Q: What does r²SCAN give for InTlTm6 (space group #225) (remark: 4f moments left out)?
A: The largest atomic moment is 0.35 μB, the magnetisation is 0.17 T, the size of the spin polarisation at Fermi level is 51 % and the lead of parallel spins over the best other order is 19 meV per magnetic atom.

Task: estimate the r2SCAN+rVV10 result for Na2CrCl4 (space group P21/c).
Answer: largest atomic moment 3.42 μB, magnetisation 0.00 T and lead of parallel spins over the best other order -5 meV per magnetic atom

Q: What does PBE give for tetragonal GaPtMn2 (space group #119)?
A: The largest atomic moment is 3.29 μB, the magnetisation is 0.18 T, the size of the spin polarisation at Fermi level is 11 % and the lead of parallel spins over the best other order is -264 meV per magnetic atom.

Q: What does r2SCAN+U give for SrBiCrTcO6 (space group R3)?
A: The largest atomic moment is 2.34 μB, the magnetisation is 0.00 T and the lead of parallel spins over the best other order is -91 meV per magnetic atom.

Task: estimate the r²SCAN result for CuPtRhFe (space group #99).
Answer: largest atomic moment 3.44 μB, magnetisation 1.00 T, size of the spin polarisation at Fermi level 33 % and lead of parallel spins over the best other order 108 meV per magnetic atom

Q: What does r2SCAN+U give for CrScRb2F6 (space group #139)?
A: The largest atomic moment is 3.58 μB, the magnetisation is 0.00 T and the lead of parallel spins over the best other order is -1.9 meV per magnetic atom.

Q: What does r²SCAN give for Al3CeC3 (space group #194)?
A: The largest atomic moment is 0.53 μB, the magnetisation is 0.09 T, the size of the spin polarisation at Fermi level is 17 % and the lead of parallel spins over the best other order is 0.0 meV per magnetic atom.

Q: What does r²SCAN give for FeCsGeO4 (space group #9)?
A: The largest atomic moment is 3.52 μB, the magnetisation is 0.00 T and the lead of parallel spins over the best other order is -305 meV per magnetic atom.